We ran r2SCAN ΔSCF on r2SCAN+rVV10 geometries on a surface N atom (bonded to H and Si, and to V of the adsorbate; donating an H bond to N; level with the adsorbate-free surface's top heavy atom) beside the adsorbed product of the step N-H* + VOCl3 → N-VOCl2* + HCl on β-Si3N4(0001) surface with 6.0 NH2 and 6.0 NH groups per nm² (surface concentration Γ = 0.67 nm⁻²) (remark: its lab check passed, but had no case like this; the product may have lower forms; less sure, as electrons probably drifted into a level that the hole pulls down) and found that its binding energy Eb of the nitrogen 1s level with respect to the vacuum level of the surface without adsorbates (calibrated to one measured line) is 401.63 eV, its XPS chemical shift of N 1s from the substrate component is 1.21 eV and its core-hole screening contribution to the N 1s BE shift relative to the substrate signal is -0.31 eV.